[DFT-HSE06] Ba3YSb2O9 (space group No. 164), neutral vacant Ba site (site 1 of 2), 30-atom supercell, elemental reference states (remark: doubtful: it includes the strain energy of another functional's geometry): defect formation enthalpy ΔHf = 4.58 eV